Y2O2(O2) (space group C2/m) was studied in r2SCANh, where its calculated band gap equals 5.4 eV. LaSiBO5 (space group P31) was studied in an optimally tuned hybrid with spin-orbit coupling, where its calculated band gap equals 8.7 eV.